First-principles data

r²SCAN gives RuPdAl₂ (space group P4/mmm) (remark: doubtful: the cell and its end members may not have kept one structure) a mixing enthalpy with respect to Pm3̄m PdAl and Pm3̄m RuAl of -96.28 meV atom⁻¹.